DFT results

Formula, Case, Theory, Remark, Result
a-Ga2O3, "substitutional phosphorus impurity at the gallium site (P(Ga)), site-averaged", HSE06 hybrid DFT, this method missed its lab check; a learned potential made the glass; only 2 of 6 sites gave a value, vertical level above valence band (charge +1 to +2) 0.57 eV; vertical level below conduction band (charge +1 to +2) 3.21 eV
"a-Hf–La–Sr–O (21.1 at.% Hf, 12.4 at.% La, 2.9 at.% Sr and 63.6 at.% O)", -, r²SCAN+rVV10, a learned potential made the glass, harmonic heat capacity (500 K) 0.337 J/(g K); harmonic heat capacity (600 K) 0.346 J/(g K)
a-SiN1.333, "substitutional bismuth impurity at the silicon site (Bi(Si)), site-averaged", HSE06 hybrid DFT, this method missed its lab check in oxides; a learned potential made the glass, vertical level above valence band (charge +1 to 0) 1.76 eV; vertical level below conduction band (charge +1 to 0) 2.41 eV; vertical level above valence band (charge 0 to -1) 2.10 eV; vertical level below conduction band (charge 0 to -1) 2.07 eV; vertical level above valence band (charge -1 to 0) 0.69 eV; vertical level below conduction band (charge -1 to 0) 3.48 eV
"a-Sn–Al–O (23.6 at.% Sn, 11.6 at.% Al and 64.7 at.% O)", -, r²SCAN+rVV10, a learned potential made the glass, mean Born charge (Al) 2.99 e; mean Born charge (O) -2.03 e; mean Born charge (Sn) 4.08 e
"a-Ta–Ti–O (26.1 at.% Ta, 2.9 at.% Ti and 71 at.% O)", -, r²SCAN+rVV10, a learned potential made the glass, harmonic heat capacity (100 K) 0.133 J/(g K); harmonic heat capacity (150 K) 0.195 J/(g K); harmonic heat capacity (200 K) 0.243 J/(g K); harmonic heat capacity (250 K) 0.279 J/(g K); harmonic heat capacity (300 K) 0.307 J/(g K); harmonic heat capacity (400 K) 0.344 J/(g K)
amorphous Si62Y38 oxynitride with 5% N, -, HSE06 hybrid DFT, a learned potential made the glass, calculated gap with tail states 5.300 eV
"a-La–Si–Ti–O–N (22.5 at.% La, 14.4 at.% Si, 1.9 at.% Ti, 50.8 at.% O and 10.4 at.% N)", -, r2SCAN meta-GGA, a learned potential made the glass, formation energy -3.075 eV/atom
"a-Ga–Sn–Zn–Zr–O (19.5 at.% Ga, 8.9 at.% Sn, 7 at.% Zn, 3.5 at.% Zr and 61.1 at.% O)", -, r²SCAN+rVV10, a learned potential made the glass; this method failed its lab check; its conductivities tend to be low, Allen-Feldman thermal conductivity (600 K) 0.981 W/(m K)